First-principles data

Crystal & Symmetry & Case & Method & Calculated band gap [eV] \\
\hline
TaNiCu & P$\bar{6}$m2, No. 187 & (11$\bar{2}$0) surface plane, d$_{slab}$ = 6.2 Å & HSE06 & 0.0 \\